Compound, Space group, System, Method, Remark, Highest-frequency Γ mode without LO–TO splitting [1/cm]
MnAl, #123, pressurized to 15 GPa, HSE06, "doubtful: the cells may differ in a second way, such as a distortion that only some of them made, so their differences needn't come from the stated change; without LO-TO splitting", 348
SrCaN₄, #5, -1% uniaxial deformation along [010], r2SCAN, without LO-TO splitting, 1603